4H-SiC, vacancy–Mg defect pair (V_Si–Mg_Si), 4H polytype, charge +1, spin 3/2, on the quasi-cubic site of Si and the quasi-cubic site of Si, about C1 symmetry, nucleus: Si with 4 C at 1.83 to 1.90 Å, 1.83 Å from the atom with the most spin by DD-PBE0 on HSE06 geometries (remark: a state with opposed spins is lower; the ground state is unsure; the isotropic part lacks core polarization) → A_iso(²⁹Si) 10.1 MHz, axial spin-dipolar term b of the ²⁹Si A-tensor (A∥ = a_iso + 2b) 0.19 MHz
neutral complex [VO(C3H2O4)(OH)(H2O)2] in water, octahedral, singlet, ligand bound by 2 carboxyl O; ligand, in any protonation state: malonate by B3LYP-D4/C-PCM with 12 explicit outer waters → mean vanadium–carboxyl oxygen bond length 1.946 angstrom, mean distance from vanadium to its oxo oxygen atoms 1.570 angstrom, average V–O(hydroxide) bond length 1.773 angstrom, mean V–O(aqua) distance 2.170 angstrom, number of hydrogen bonds donated to outer-sphere water molecules 5, number of hydrogen bonds donated to the solute by outer-shell water molecules 6
non-crystalline In–Ga–Zn oxide with [In]:[Ga]:[Zn] = 5:1:3, Ga atom (neighbours O at 1.89, 1.91, 1.98 and 2.11 Å; H at 1.61 Å; nearest metal In at 2.99 Å; 1.61 Å from the defect) at an O vacancy holding one H (charge -1; as H on metal; the missing O was bonded to 1 Ga and 2 Zn; nearest metals In at 1.6 Å, In at 1.8 Å, Zn at 1.9 Å, Zn at 3.5 Å and In at 3.6 Å) by HSE06 on r2SCAN geometries (remark: such values missed their lab check; a learned potential made the glass; it may ionize in a larger cell; metals trap two of the electrons, and in HSE06 such forms are almost never as stable as charge +1) → nuclear quadrupole coupling constant C_Q of ⁷¹Ga 10.5 MHz, EFG asymmetry parameter η 0.80
gaseous AlFBr, name: bromofluoroaluminium by binary-encounter-Bethe (BEB) theory on Hartree-Fock orbitals with an ωB97M-V threshold (remark: not checked against measurements) → electron-impact ionisation rate coefficient for Maxwellian electrons at kT = 2 eV 2.9e-16 m³/s, electron-impact ionisation rate coefficient for Maxwellian electrons at kT = 3 eV 2.1e-15 m³/s, electron-impact ionisation rate coefficient for Maxwellian electrons at kT = 5 eV 1.2e-14 m³/s, electron-impact ionisation rate coefficient for Maxwellian electrons at kT = 10 eV 5.9e-14 m³/s